DFT results

CuMnVO4 [#63] / r2SCAN+U+rVV10 / bipolar energy splitting: 0.00 eV
Sm2FeGe4(1 0 0) slab [#38] / DFT (PBEsol) / workfunction: 3.67 eV
tribarium silicate(1 0 0) slab [#140] / DFT (r2SCAN) / surface energy σ: 0.78 J m-2
manganese(II) orthovanadate [#64], double counting: following, bands: pbesol, kelvin: 600 / PBEsol+DMFT at 600 K with no U on the anions, paramagnetic / Eg (DMFT, paramagnetic): 2.46 eV / largest long-lived local moment along one axis in paramagnetic DMFT: 4.74 Bohr magnetons / largest single-axis instantaneous local moment from dynamical mean-field theory: 4.76 Bohr magnetons